Within optB88-vdW//r²SCAN+rVV10, the reaction N-H* + MoO2(acac)2 → N-MoO2(acac)* + Hacac (MoO2(acac)2 = bis(acetylacetonato)dioxomolybdenum) at a full inhibitor layer of acetylacetone (enol) (bound by Hacac + NH2* → C5H7O2* + NH3; 3.4 per nm²), less one molecule per cell, on amorphous Si3N4 surface with 4.3 NH2 nm⁻² and 4.3 NH nm⁻² (in-plane cell area 1.16 nm²) (remark: not checked against measurements; its edge-sharing tetrahedra may be unusually reactive; one patch of a glass that a learned potential made; the slab has a lower form) is found to have a TS energy relative to separated reactants of 0.73 eV, a shift of the transition-state energy by the inhibitor, inhibited less uninhibited surface, each at its best site of 1.38 eV, a reaction energy with the products still adsorbed, referenced to the separated reactants of -0.25 eV and an overall energy change of reaction from isolated reactants to isolated products of 0.22 eV. Within optB88-vdW//r²SCAN+rVV10, the reaction [C2H3O2]* + Ru(C6H6)(chd) → [C2H3O2]Ru(C6H6)* + chd (Ru(C6H6)(chd) = (benzene)(1,3-cyclohexadiene)ruthenium) at a full inhibitor layer of acetic acid (bound by AcOH → C2H3O2* + ½ H2; 7.6 per nm²), less one molecule per cell, on clean Ru(0001) (in-plane cell area 1.57 nm²) (remark: not checked against measurements; from a constrained structure, not a true saddle) is found to have a TS energy relative to separated reactants of 2.09 eV and a reaction barrier from the adsorbed state of 2.76 eV. The reaction Hf(NMe2)4 → C8H23HfN4* + H* (by C-H scission; Hf(NMe2)4 = tetrakis(dimethylamido)hafnium) at a full inhibitor layer of (dimethylamino)trimethylsilane (bound by SiMe3(NMe2) → SiC5H14N* + ½ H2; 2.0 per nm²), less one molecule per cell, on bare Mo(110) (1.54 nm² cell) was studied in optB88-vdW//r²SCAN+rVV10 (remark: not checked against measurements; its electronic state is in doubt), where its TS energy relative to separated reactants equals -1.79 eV, its reaction barrier from the adsorbed state equals 0.39 eV and its shift of the transition-state energy by the inhibitor, inhibited less uninhibited surface, each at its best site equals 0.98 eV. The reaction O-H* + Hf(NO3)4 → O-Hf(NO3)3* + HNO3 at a full inhibitor layer of (dimethylamino)trimethylsilane (bound by SiMe3(NMe2) + H* → SiC3H9* + C2H7N; 2.8 per nm²) on amorphous SiO2 with 4.1 OH/nm² (in-plane cell area 1.45 nm²) was studied in HSE06-D3(BJ)//r²SCAN+rVV10 (remark: not checked against measurements; one patch of a glass that a learned potential made; the slab has a lower form), where its TS energy relative to separated reactants equals 1.77 eV, its reaction barrier from the adsorbed state equals 2.42 eV, its shift of the transition-state energy by the inhibitor, inhibited less uninhibited surface, each at its best site equals 2.12 eV, its reaction energy with the products still adsorbed, referenced to the separated reactants equals 1.54 eV and its overall energy change of reaction from isolated reactants to isolated products equals 1.49 eV. Within r²SCAN+rVV10, the reaction [C2H5S]* + Ru(EtCp)2 → EtCp* + [C2H5S]Ru(EtCp) (Ru(EtCp)2 = bis(ethylcyclopentadienyl)ruthenium) at a full inhibitor layer of ethanethiol (bound by EtSH → C2H5S* + ½ H2; 6.1 per nm²), less one molecule per cell, on clean Cu(111) (in-plane cell area 1.48 nm²) (remark: not checked against measurements; a lower path may exist; from a constrained structure, not a true saddle) is found to have a TS energy relative to separated reactants of 3.24 eV and a reaction barrier from the adsorbed state of 4.02 eV. The reaction O-H* + SiMe2(nBu)(NMe2) → O-SiMe2(nBu)* + HNMe2 (SiMe2(nBu)(NMe2) = butyl(dimethylamino)dimethylsilane) on amorphous HfO2 with 6.7 OH/nm² (in-plane cell area 1.19 nm²) was studied in r²SCAN+rVV10 (remark: this method missed its lab check on barriers; one patch of a glass that a learned potential made), where its TS energy relative to separated reactants equals -0.33 eV. Within rev-vdW-DF2//r²SCAN+rVV10, the reaction O-[C3H9Si]* + MoO2Cl2 → O-MoO2Cl* + [C3H9Si]Cl at a full inhibitor layer of chlorotrimethylsilane (bound by SiMe3Cl + H* → SiC3H9* + HCl; 2.7 per nm²), less one molecule per cell, on amorphous Al2O3 with 7.2 OH/nm² (in-plane cell area 1.11 nm²) (remark: not checked against measurements; one patch of a glass that a learned potential made; the slab has a lower form) is found to have a TS energy relative to separated reactants of 0.29 eV, a reaction barrier from the adsorbed state of 1.21 eV, a reaction energy with the products still adsorbed, referenced to the separated reactants of -0.54 eV and an overall energy change of reaction from isolated reactants to isolated products of -0.12 eV. The reaction O-H* + MoO2Br2 → O-MoOBr2(OH)* on H/O/TiN(111) with a full O layer on the next-layer N sites and an H:O ratio of 1:3, H sitting on O (in-plane cell area 0.93 nm²) was studied in RPBE//r²SCAN+rVV10 (remark: r2SCAN+rVV10 missed its lab check on barriers), where its TS energy relative to separated reactants equals 0.06 eV. Within optB88-vdW//r²SCAN+rVV10, the reaction MoO2Cl2 → MoO2Cl* + Cl* at a full inhibitor layer of trimethoxy(propyl)silane (bound by Si(nPr)(OMe)3 → SiC5H13O2* + CH2O* + ½ H2; 2.0 per nm²), less one molecule per cell, on clean W(110) (in-plane cell area 1.48 nm²) (remark: not checked against measurements; a higher saddle may lie on the way; from a constrained structure, not a true saddle; the reference layer relaxed to a lower form) is found to have a TS energy relative to separated reactants of -4.51 eV. The reaction O-H* + MoCl5 → O-MoCl4* + HCl at a full inhibitor layer of aniline (bound by aniline + OH* → C6H6N* + H2O; 2.7 per nm²) on amorphous MoO3 with 4.1 OH/nm² (model of the native oxide on Mo) (in-plane cell area 1.46 nm²) was studied in r²SCAN+rVV10 (remark: not checked against measurements; a higher saddle may lie on the way; a structure isn't fully relaxed; from a constrained structure, not a true saddle; one patch of a glass that a learned potential made), where its TS energy relative to separated reactants equals -0.56 eV, its reaction barrier from the adsorbed state equals 0.61 eV and its shift of the transition-state energy by the inhibitor, inhibited less uninhibited surface, each at its best site equals -0.27 eV. Within PBE0-D3(BJ) on r²SCAN+rVV10 geometries, the reaction Si-CH3 + H2O → Si-OH + CH4 of one molecule with one Si-CH3 bond in p-OSG (SiCOH) with 2 CH3 per 3 Si (cell composition Si27C18O45H54) (attack at the Si of one SiO3C1 unit, 1.84 Å bond picked for low saddle-point energy, leaving C attached to 3 H and 1 Si at 110°, 111° and 111° to this bond) (remark: barely checked against measurements; the glass is a bond-switching model; probably about 0.2 eV too low, to judge by coupled cluster on molecules; includes a lasting rearrangement of the glass) is found to have an E(TS) − E(free molecule) − E(empty glass) of 1.71 eV. The reaction Si-O + HCl → Si-Cl + H-O of one molecule with one Si-O bond in CH2-bridged OSG (SiCOH) with CH2 at 25% of the bridging sites (modeled as Si32C16O48H32) (representative scissile bond of 1.62 Å, attacked Si center 4-fold coordinated by O, departing O 2-fold by Si with a bond angle of 144°) was studied in PBE0-D3(BJ) on r²SCAN+rVV10 geometries (remark: barely checked against measurements; the glass is a bond-switching model; probably about 0.2 eV too low, to judge by coupled cluster on molecules; the attacked bond doesn't fully break), where its E(TS) − E(free molecule) − E(empty glass) equals 1.44 eV and its Ea (from the molecule's lowest state next to the bond) equals 1.76 eV.